With r2SCAN, we obtain for VCuZn₆ (Amm2, No. 38) a cell volume per atom of 13.8 Å³ per atom.